borophosphosilicate glass with three B and two P to 14 Si (modelled as Si28B6P4O75), reaction P-O + H2 → P-H + H-O of one molecule with one P-O bond, lowest found in a search over such bonds / PBE0-D3(BJ) on r2SCAN+rVV10 geometries (remark: barely checked against measurements; the glass is a bond-switching model; probably about 0.2 eV too low, to judge by coupled cluster on molecules; a higher saddle may lie on the way; the H passes by way of another atom) / transition-state energy (relative to the free gas and the empty glass) 0.91 eV
Mo(NH2)I3* rearrangement to Mo(HI)(NH)I2* over Mo/N-terminated β-Mo2N(001) / r2SCAN+rVV10//rev-vdW-DF2 (remark: this method puts whole depositions too far uphill; the program warned about an electronic state; close to its periodic image, so may depend on the cell's size; a bond is so stretched that an adsorbate may be little more than its pieces) / reaction energy (each species adsorbed separately) 2.34 eV
(001)Si/SiO2 structure, added F atom (bonded to 1 Si at 1.57 Å; 3.9 Å into the amorphous SiO2 from the interface) at an O dangling bond (backed by one Si) with F in place of the O (charge 0; 3.9 Å into the amorphous SiO2 from the interface) in a stack / HSE06 ΔSCF (remark: atoms' shifts narrowly missed their lab check; one small model of the interface) / core-level F 1s binding energy (from the valence band maximum of Si, calibrated to one measured line) 686.48 eV
polar orthorhombic (Pca21) Hf0.5Zr0.5O2 with Ge on 9.38% of the cation sites, stress-free, one quasi-random Zr15Hf14Ge3O64 cell, uniform polarization reversal through the tetragonal structure / HSE06 on r2SCAN+rVV10 geometries (remark: not checked against measurements) / switching barrier 18.1 meV per formula unit
bixbyite In2O3 (Ia-3), C on O's site next to F on O's site, charge -1, atom: C with 4 In at 2.12 to 2.16 Å, part of the defect / r²SCAN / Bader charge of C (ground state) -1.37 e
the gas-phase dissociative ionization e⁻ + Pd(allyl)H → Pd(allyl)⁺ + H + 2 e⁻ / CCSD(T)//ωB97X-D3(BJ) (remark: not checked against measurements) / thermochemical threshold energy at 0 K 9.12 eV
the reaction SiBrI* → SiBr* + I* on Si/Ti-terminated C54-TiSi2(131) (axes a < b < c) / rev-vdW-DF2 (remark: this method missed its lab check; a bond is so stretched that an adsorbate may be little more than its pieces; a lower path, on which other bonds change too, may exist; the barrier may be far too high, as the path may not begin at the reactant's lowest pose; the path may not begin at the reactant's pose) / activation barrier from the adsorbed reactant 1.08 eV
the aqueous oxidation of the Ga-N bond of Ga(OH)2(H2O)-NH2 (a cluster model of GaN) by H2O2, 3 further explicit waters, etchant at 1 mol/L, multistep oxidation / LC-ωPBE-D3(BJ)/SMD//B3LYP-D4 (remark: this method missed its lab check; the metal has fewer neighbors than in many solids, so may react far more easily than its film; the metal may hold too few waters; ωB97M-V's barriers on metals are below measured ones) / Gibbs energy barrier at 25 °C (largest rise from the reactants or any minimum reached first) 188.4 kJ/mol / log10 of the Eyring rate per bond in s⁻¹ (25 °C, 1 mol/L of etchant) -20.2
hcp Os (21-34) twin boundary / PBEsol + Landauer transport (remark: the same calculation in r2SCAN missed its lab check) / specific resistance 0.885 fΩ m² / mean electron reflection probability 55.9 % / Landauer conductance per area 0.6318 ×10¹⁵ S/m²
zircon-type hafnium silicate, complex of Si-site B and an interstitial H atom, charge 0, C1 symmetry, local vibrational mode: the highest of 4, mainly a stretch of O-H / PBEsol at r2SCAN's lattice / harmonic wavenumber 3407 cm-1
Cu (Fm-3m), free-standing 0.76 nm thick (110) film, 6 atomic layers / PBEsol on rescaled r2SCAN geometries (remark: not checked against measurements) / excess energy over the bulk crystal (0 K) 0.356 eV/atom / excess energy per nominal surface area (0 K) 1.90 J/m²
amorphous In-Ga oxide (In:Ga = 1:2), Ga atom (neighbours O at 1.81, 1.84, 1.87 and 1.87 Å; nearest metal Ga at 3.10 Å; 3.6 Å from the defect) at an O vacancy (charge +2; the missing O was bonded to 1 In and 2 Ga; nearest metals Ga at 1.8 Å, Ga at 2.2 Å, In at 2.7 Å, Ga at 3.5 Å and Ga at 3.5 Å) / r2SCAN ΔSCF (remark: not checked against measurements; a learned potential made the glass; includes a lasting rearrangement of the glass; without the cell's charged background, about 0.2 eV higher per unit of positive charge) / core-level Ga 2p binding-energy shift (relative to its element's mean in the defect-free film) -0.40 eV